First-principles data

Within MACE-MPA-0 (machine-learned potential), HfNbGe2Si2 [C2] is found to have a B_0 of 168 GPa. MgAl2SnO6 [R32] was studied in HSE06@PBE, where its computed minimum direct energy gap equals 3.050 eV. Within DFT-PBEsol, Ti2SiGe [No. 187] (ε_biax = -1.6% in the (0001) plane) is found to have a softest optical mode frequency at q = 0 (negative if unstable) of 174.4 cm⁻¹. SnHfS4 [No. 164] was studied in PBE+D3(BJ) (remark: without LO-TO splitting), where its highest-frequency Γ mode without LO–TO splitting equals 356 cm⁻¹. CaIrO2S [No. 123] was studied in MACE-MPA-0 (machine-learned potential), where its B_0 equals 129 GPa. NiAg2Al3 [No. 123] (ε_biax = -1.5% in the (001) plane) was studied in DFT-PBE, where its a-axis lattice constant equals 2.909 Å, its lattice constant c equals 10.69 Å, its crystal density equals 6.522 g/cm3, its average distance from each atom to its closest neighbor equals 2.667 Å, its shortest Al nearest-neighbour distance equals 2.499 Å and its distance from aluminum to the furthest atom in its first coordination sphere equals 2.909 Å. Ba2TiTaO6 [No. 225] was studied in MACE-MPA-0 (machine-learned potential), where its B_0 equals 154 GPa. Experimentally, unstrained Li3Bi (Fm-3m) has a density of 5.06 g/cm³. Experimentally, unstrained Li3Bi (cubic BiF3 type, Fm-3m) has a = 6.721 Å. Within DFT-PBEsol, cubic lithium bismuthide (-2.25% axial strain in the [111] direction) is found to have an a-axis lattice constant of 6.597 Å, a crystal density of 5.319 g/cm3, an average distance from each atom to its closest neighbor of 2.813 Å, a shortest Li nearest-neighbour distance of 2.812 Å, a distance from lithium to the furthest atom in its first coordination sphere of 2.871 Å and a ⟨ε_⊥⟩ of 0.022 %. YSc6InN8 [No. 12] (under an applied pressure of 3 GPa) was studied in DFT-PBEsol, where its mean atomic volume equals 11.7 A^3/atom. Zn2GeSiN4 [No. 7] was studied in DFT-PBE, where its a-axis lattice constant equals 5.161 Å, its length of lattice vector b equals 5.395 Å, its lattice constant c equals 8.212 Å, its crystal density equals 5.359 g/cm3, its average distance from each atom to its closest neighbor equals 1.846 Å and its conventional-cell β equals 128.8 degrees. HfSiO4 [P2] (-0.75% uniaxial strain along [010]) was studied in DFT (r2SCAN), where its electron effective mass m* equals 0.60 mₑ. Within DFT-PBE, MoFeAs8 [No. 163] is found to have an a-axis lattice constant of 6.639 Å and a lattice constant c of 9.465 Å.